AgNaF₃ (space group Pnma) | r2SCAN | average volume per atom 13.8 Å³ per atom
Pb₃Ga₃Yb₂ (space group Pmmm) | r2SCAN | average volume per atom 23.9 Å³ per atom
Lu₆CsSbS₁₁ (space group Pm) | r²SCAN+rVV10 | average volume per atom 25.0 Å³ per atom
Rh₄LaBaP₄ (space group P4/mmm) | r2SCAN | average volume per atom 18.8 Å³ per atom